ZnAl2S4, sheet
functional: HSE03
calculated bandgap: 0.00 eV

tetragonal GeBi₂Te₄ [I-4m2]
functional: PBE
ΔHf: -0.03 eV/atom
measured: GeBi2Te4 (R-3m): formation enthalpy -114 kJ/mol